Simulation summary

[r2SCAN with semicore states] amorphous InGaZnO_x (In/Ga/Zn molar ratio 5/1/6), O atom (bonded to 4 In at 2.06 to 2.29 Å), pristine, quenched model 1 (remark: such values missed their lab check; a learned potential made the glass): ¹⁷O C_Q = 2.66 MHz